Calculated properties

harmonic transition-state theory on rev-vdW-DF2 run on reaction IrF6* + H* → IrF5* + HF* on the Ir(111) surface (remark: this method missed its lab check on barriers; the saddle is only one stage's, and another may be higher; DFT didn't follow the whole path) finished: log10(k_f/s⁻¹) at 200 °C, per site at unit coverages = 3.7, log10(k_f/s⁻¹) at 300 °C, per site at unit coverages = 5.2, log10(k_f/s⁻¹) at 400 °C, per site at unit coverages = 6.3, log10 of the site-normalized backward rate constant in s⁻¹ at unit coverages, 300 °C = -2.1
harmonic transition-state theory on rev-vdW-DF2 run on reaction HCOOH* + Cl* → HCOO* + HCl* on the Mo(321) surface (remark: this method missed its lab check on barriers) finished: log10(k_f/s⁻¹) at 200 °C, per site at unit coverages = -1.6, log10(k_f/s⁻¹) at 300 °C, per site at unit coverages = 1.0, log10(k_f/s⁻¹) at 400 °C, per site at unit coverages = 2.8, log10 of the site-normalized backward rate constant in s⁻¹ at unit coverages, 300 °C = 11.2
harmonic transition-state theory on optB88-vdW//rev-vdW-DF2 run on surface reaction cyclo[C(CH2)CHCHCHCH](ads) → cyclo[C(CH2)CCHCHCH](ads) + H(ads) on Pt(111) (remark: the same calculation in rev-vdW-DF2 missed its lab check on barriers) finished: log10 of the forward rate constant in s⁻¹ at 200 °C = -2.5, log10 of the forward rate constant in s⁻¹ at 300 °C = 0.2, log10 of the forward rate constant in s⁻¹ at 400 °C = 2.1, log10 of the site-normalized backward rate constant in s⁻¹ at unit coverages, 300 °C = 7.3, log₁₀ of the surface reaction probability per collision from the gas phase at 300 °C = 0.0
harmonic transition-state theory on rev-vdW-DF2 run on bond scission in MoO(H2O)N* to give MoON* and H2O* on a β-Mo2N(001) slab terminated by Mo and N atoms (remark: this method missed its lab check on barriers) finished: log10 of the forward rate constant in s⁻¹ at 200 °C = 7.0, log10 of the forward rate constant in s⁻¹ at 300 °C = 8.1, log10 of the forward rate constant in s⁻¹ at 400 °C = 8.8, log10 of the site-normalized backward rate constant in s⁻¹ at unit coverages, 300 °C = 9.7
harmonic transition-state theory on optB88-vdW//rev-vdW-DF2 run on reaction Ru(C2H5)Cp(CO)2* → Ru(C2H4)Cp(CO)2* + H* on Ru(0001) precovered with 7.5 H per nm², 1.59 nm² of surface per periodic cell (remark: the same calculation in rev-vdW-DF2 missed its lab check on clean surfaces' barriers; may be too fast, as any rise to the separated fragments isn't counted) finished: log10 of the forward rate constant in s⁻¹ at 200 °C = 6.2, log10 of the forward rate constant in s⁻¹ at 300 °C = 7.4, log10 of the forward rate constant in s⁻¹ at 400 °C = 8.2, decadic logarithm of the reactive sticking coefficient at 300 °C in the absence of blocking by the layer = 0.0
harmonic transition-state theory on RPBE//rev-vdW-DF2 run on reaction Rh(acac)(CO)2* + O* → Rh(acac)(CO)* + CO2* on Rh(211), acac: acetylacetonate (remark: the path may rise further; only an estimate, as no saddle converged) finished: log10(k_f/s⁻¹) at 200 °C, per site at unit coverages = -13.6, log10(k_f/s⁻¹) at 300 °C, per site at unit coverages = -9.1, log10(k_f/s⁻¹) at 400 °C, per site at unit coverages = -5.9, log10 of the site-normalized backward rate constant in s⁻¹ at unit coverages, 300 °C = -2.5
harmonic transition-state theory on rev-vdW-DF2 run on dissociation of adsorbed SiFCH3 into adsorbed CH3 and SiF on the Si-terminated C54 TiSi2(111) surface (remark: this method missed its lab check on barriers; the surface itself rearranges) finished: log10 of the forward rate constant in s⁻¹ at 200 °C = -2.7, log10 of the forward rate constant in s⁻¹ at 300 °C = -0.1, log10 of the forward rate constant in s⁻¹ at 400 °C = 1.7, log10 of the site-normalized backward rate constant in s⁻¹ at unit coverages, 300 °C = 4.6
harmonic transition-state theory on optB88-vdW//rev-vdW-DF2 run on Al(CH3CH(CH2)CH3)F* → Al(CH3CH(CH2)CH3)* + F* on Al-terminated RuAl(100) (remark: the same calculation in rev-vdW-DF2 missed its lab check on barriers) finished: log10 of the forward rate constant in s⁻¹ at 200 °C = 4.6, log10 of the forward rate constant in s⁻¹ at 300 °C = 6.1, log10 of the forward rate constant in s⁻¹ at 400 °C = 7.2, log10 of the site-normalized backward rate constant in s⁻¹ at unit coverages, 300 °C = 11.3
harmonic transition-state theory on optB88-vdW//rev-vdW-DF2 run on Mo(PF3)3* → Mo(PF3)2* + PF3* on Si-terminated tetragonal MoSi2(112) (remark: the same calculation in rev-vdW-DF2 missed its lab check on barriers) finished: log10 of the forward rate constant in s⁻¹ at 200 °C = 5.5, log10 of the forward rate constant in s⁻¹ at 300 °C = 7.0, log10 of the forward rate constant in s⁻¹ at 400 °C = 8.1, log10 of the site-normalized backward rate constant in s⁻¹ at unit coverages, 300 °C = 8.6
harmonic transition-state theory on RPBE//rev-vdW-DF2 run on the reaction Si2H6* → SiH3SiH2* + H* on Si-terminated PtSi(011) (axes b < a < c) (remark: the reactant is unbound in this method, so this means little) finished: log10 of the forward rate constant in s⁻¹ at 200 °C = 9.5, log10 of the forward rate constant in s⁻¹ at 300 °C = 9.9, log10 of the forward rate constant in s⁻¹ at 400 °C = 10.2
harmonic transition-state theory on RPBE//rev-vdW-DF2 run on reaction Ti(N(CH3)2)3(Cp)* → Ti(CH3NCH2)(N(CH3)2)2(Cp)* + H* on Si-terminated TiSi(210) (axes b < c < a) (remark: the reactant is unbound in this method, so this means little) finished: log10 of the forward rate constant in s⁻¹ at 200 °C = 0.1, log10 of the forward rate constant in s⁻¹ at 300 °C = 2.2, log10 of the forward rate constant in s⁻¹ at 400 °C = 3.7
harmonic transition-state theory on RPBE//rev-vdW-DF2 run on TiNI2* decomposition to TiI2* + N* on the mixed N–Ti termination of TiN(100) (remark: a much lower path may exist) finished: log10 of the forward rate constant in s⁻¹ at 200 °C = -24.3, log10 of the forward rate constant in s⁻¹ at 300 °C = -17.8, log10 of the forward rate constant in s⁻¹ at 400 °C = -13.3, log10 of the site-normalized backward rate constant in s⁻¹ at unit coverages, 300 °C = 7.7
harmonic transition-state theory on r²SCAN+rVV10//rev-vdW-DF2 run on elementary step AlI* → Al* + I* on the Al-terminated (110) surface of Al3Ti (remark: the same calculation in rev-vdW-DF2 missed its lab check on barriers) finished: log10 of the forward rate constant in s⁻¹ at 200 °C = 5.8, log10 of the forward rate constant in s⁻¹ at 300 °C = 7.0, log10 of the forward rate constant in s⁻¹ at 400 °C = 7.8, log10 of the site-normalized backward rate constant in s⁻¹ at unit coverages, 300 °C = 8.5, log₁₀ of the surface reaction probability per collision from the gas phase at 300 °C = 0.0